DFT results

CAM-B3LYP gives trimagnesium dinitride (Mg3N2) in R-3c, no. 167 a volume of 12 Å³ per atom.

rVV10 gives Mo2SSe2Te in R3m, no. 160 ((0001) plane strained biaxially by +1.2%) a volume of 22 Å³ per atom.

MACE-MPA-0 (machine-learned potential) predicts that ZrMoN in P4/nmm, no. 129 (at 8 GPa) has a volume of 13 Å³ per atom.

BEEF-vdW predicts that BaNiSnGe2 in I4mm, no. 107 has a volume of 23 Å³ per atom.